Computed values

Sb2Te3 (space group R-3m) (tetradymite structure, in tension along [2-1-10], other stresses relaxed) was studied in r2SCAN+rVV10 (remark: past the first instability in r2SCAN+rVV10), where its lowest phonon frequency at 7.5% tensile strain (small-supercell wavevectors, translational modes excluded, negative if imaginary) equals -1.40 THz, its lowest phonon frequency at 10% tensile strain (small-supercell wavevectors, translational modes excluded, negative if imaginary) equals -1.85 THz, its lowest phonon frequency at 13.8% tensile strain (small-supercell wavevectors, translational modes excluded, negative if imaginary) equals -2.41 THz and its lowest phonon frequency at 22.5% tensile strain (small-supercell wavevectors, translational modes excluded, negative if imaginary) equals -2.72 THz.
Within rev-vdW-DF2, the band of the wag of GeH2 bonded to two Ge (one mode per cell) at the reacting site after the step Ge2H6(g) → Ge2H5* + H* (at the two atoms of one dimer (bare Si and bare Ge)) on bare silicon (001) surface with a 2×1 reconstruction (lateral cell size 2.4 nm²) (remark: not checked against measurements; the product may have lower forms) is found to have an IR band intensity per simulation cell (electric field along the surface normal) of 5.6 km/mol.
Within hybrid DFT (HSE06), Co_i diffusion in monoclinic ZrO2 (space group P21/c) (path: the lowest for long-range travel along one line, charge +2) (remark: a change of spin could lower the barrier; not checked against measurements) is found to have a migration energy of 3.21 eV.
Ga on Si's site next to O on C's site in 4H-SiC (space group P63mc) (in its lowest form at each charge) was studied in DFT (r2SCAN) (remark: not checked against measurements), where its relaxation volume ΔV_rel of the +1 charge state, Fermi energy at the valence band edge equals 2.4 Å³, its V_rel (q = +1, E_F = CBM) equals 2.7 Å³, its ∂E^f/∂ε_biax, (001) plane, tensile ε > 0, q = +1, E_F = VBM equals -88 meV/% and its ∂E_form/∂ε for [100] uniaxial loading with free lateral relaxation, tensile strain positive, charge +1, Fermi energy at the VBM equals -35 meV/%.
Within DFT-PBEsol, monoclinic HfO2, space group P21/c, doped with holmium (12.5% of cation sites) and containing 3.12% compensating oxygen vacancies (0 GPa, Hf28Ho4O62 quasirandom supercell, single configuration) (remark: not checked against measurements) is found to have a relative energy with respect to the ferroelectric Pca2_1 phase of -33.7 meV per formula unit.
The removal of one surface atom as ZrCl4(g) on initially unpassivated ZrN(100) with chlorine adsorbed to an areal density of 4.8 atoms/nm² (lateral cell area of 0.84 nm²) was studied in RPBE//r2SCAN+rVV10 (remark: not checked against measurements; an upper bound), where its lowest-energy removal cost among the sites examined, any ligands taken off the surface equals 4.15 eV.
An In atom (bonded to 6 O; 3.80 Å from the defect) at an O vacancy with one H 3.2 Å away (charge -1; as H on metal; the missing O was bonded to 1 In, 1 Ga and 1 Zn; the metals nearest to the vacant site are In at 1.7 Å, In at 2.0 Å, In at 2.3 Å, Zn at 2.3 Å and Zn at 3.7 Å) in amorphous In-Ga-Zn oxide (In:Ga:Zn = 5:1:6) was studied in DFT (r2SCAN) (remark: not checked against measurements; a learned potential made the glass; the structure isn't a minimum in HSE06; metals trap two of the electrons, and in HSE06 such forms are almost never as stable as charge +1; without the cell's charged background, about 0.2 eV higher per unit of positive charge; with the core hole its sign may differ), where its initial-state ΔBE(In 1s) vs. the In mean in the defect-free film equals -0.32 eV and its initial-state ΔBE(In 1s) vs. the same atom without the defect equals 0.03 eV.
Within RPBE on rescaled PBEsol geometries, an atomic Cl adsorbate on the (111)-oriented surface of Al (space group Fm-3m) (stepped (332) slab, no reconstruction, step type: B (close-packed, triangular microfacet), terrace width: 13.1 Å, coverage: 1 Cl per 8.5 Å of step, site: step, bonded neighbors: 2 edge Al) (remark: not checked against measurements) is found to have an energy relative to the most stable terrace site of -0.21 eV.
The band of the bend of OH bonded to Si (mixed with the Si-O stretch of OH bonded to Si; motion of the slab's own bonds; 2 modes per cell) at the reacting site before the step Mo(CO)6 → Mo(CO)5* + CO on (101)-oriented alpha-cristobalite SiO2 with 4.9 Q3 Si-OH surface sites per nm² (lateral cell size 1.6 nm²) was studied in DFT-PBEsol (remark: not checked against measurements), where its IR band intensity per simulation cell (electric field along the surface normal) equals 25 km/mol.
Within RPBE//rev-vdW-DF2, the reaction CH3F* → CH3* + F* on Si-terminated Mo5Si3(110) (remark: a structure isn't fully relaxed; the reactant is unbound in this method, so this means little) is found to have a forward barrier E_a,fwd, referenced to the adsorbed reactant of 0.87 eV.
Within BEEF-vdW on rev-vdW-DF2 geometries, an ordered monolayer of the carboxylic acid C19H38O2 (R-COOH → RCOO* + H*, R = octadecyl, H* on a surface anion) on uncovered (110) surface of SnO2 with the rutile structure (coverage 4.66 molecules nm⁻², 2 per surface cell) (remark: not checked against measurements; sensitive to the slab's thickness; not every molecule is bonded to the surface; protons moved, so the layer isn't quite the equation's product) is found to have a reaction energy per molecule relative to the uncoated surface and gas-phase molecules (negative = favorable) of -2.61 eV.
Ti-site La (La_Ti) in Ti2CN (space group I41/amd) (ordered phase of the alloy) was studied in PBEsol on r2SCAN geometries (remark: not checked against measurements), where its solution energy of La relative to bulk La and bulk Ti equals 6.25 eV.